Simulation summary

F-bearing a-HfO2 + 1.7 HF(ads)/nm² in a rearranged geometry, 1.20 nm² cell; r²SCAN+rVV10 (remark: a rebuilt layer, which a real surface needn't reach; from a provisional projection; one patch of a glass that a learned potential made); average ICOHP per intact O–Hf backbond prior to modification, for raised surface O coordinated to 2 added H: -6.34 eV; ⟨ICOHP⟩ of intact O–Hf back bonds after modification (lifted surface O carrying 2 added H): -3.52 eV